1. InGa2Sn3 (I-4m2): PET-OMAD-S (machine-learned potential) (remark: doubtful: the cell is unstable against strain in DFT) second-order elastic constant C11 21.39 GPa, second-order elastic constant C12 113.5 GPa, second-order elastic constant C13 35.67 GPa, second-order elastic constant C33 93.91 GPa, second-order elastic constant C44 0.57 GPa
2. Rb2SnI6 (Fm-3m): PBEsol (remark: doubtful: the run may have ended in a false, metastable or unconverged electronic or spin state) second-order elastic constant C11 12.52 GPa, second-order elastic constant C12 12.42 GPa
3. Rb2KAsCl6 (Fm-3m): SevenNet-l3i5+D3(BJ) (machine-learned potential) second-order elastic constant C11 47.91 GPa, second-order elastic constant C12 5.59 GPa, second-order elastic constant C44 -3.04 GPa, maximum phonon frequency at Γ (simulation cell) 278.9 cm^-1
4. MoAsF (R3m): PET-MAD-S 1.6+D3(BJ) (machine-learned potential) second-order elastic constant C11 128.8 GPa, second-order elastic constant C12 48.47 GPa, second-order elastic constant C13 17.41 GPa, second-order elastic constant C33 44.27 GPa, second-order elastic constant C44 -0.36 GPa
5. AgInGe2O6 (R-3): PBEsol second-order elastic constant C11 266.5 GPa, second-order elastic constant C12 90.83 GPa, second-order elastic constant C13 30.36 GPa, second-order elastic constant C33 93.58 GPa, second-order elastic constant C44 -0.58 GPa
6. Fe2Ni (I4/mmm): PET-OMat-S (machine-learned potential) second-order elastic constant C11 318.0 GPa, second-order elastic constant C12 49.05 GPa, second-order elastic constant C13 132.1 GPa, second-order elastic constant C33 310.0 GPa, second-order elastic constant C44 76.61 GPa
7. Ba2CoMnO5 (P4/mmm): PET-OMat-S (machine-learned potential) second-order elastic constant C11 199.6 GPa, second-order elastic constant C12 29.85 GPa, second-order elastic constant C13 54.98 GPa, second-order elastic constant C33 169.7 GPa, second-order elastic constant C44 59.60 GPa, maximum phonon frequency at Γ (simulation cell) 498.1 cm^-1
8. K3NaTe2O8 (P-3m1): PBEsol second-order elastic constant C11 45.31 GPa, second-order elastic constant C12 21.10 GPa, second-order elastic constant C13 11.24 GPa, second-order elastic constant C33 77.65 GPa, second-order elastic constant C44 -0.97 GPa, maximum phonon frequency at Γ (simulation cell) 822.1 cm^-1